{"formula": "amorphous InGaZnO4 quenched at 270 K/ps", "case": "In atom (with a share of the trapped electrons; neighbours O at 2.09, 2.13 and 2.36 Å; nearest metal In at 2.74 Å; 2.5 Å from the defect) at an O vacancy holding one H (charge -1; as H on metal; the missing O was bonded to 2 In and 2 Zn; nearest metals Zn at 1.9 Å, In at 2.0 Å, In at 2.5 Å, Zn at 2.8 Å and In at 3.5 Å)", "xc": "LAK ΔSCF on r²SCAN geometries", "remark": "not checked against measurements; a learned potential made the glass; metals trap two of the electrons, and in HSE06 such forms are almost never as stable as charge +1; includes a lasting rearrangement of the glass; without the cell's charged background, about 0.2 eV higher per unit of positive charge", "In 3d XPS binding energy shift vs. the mean over In atoms in the defect-free film [eV]": -0.05}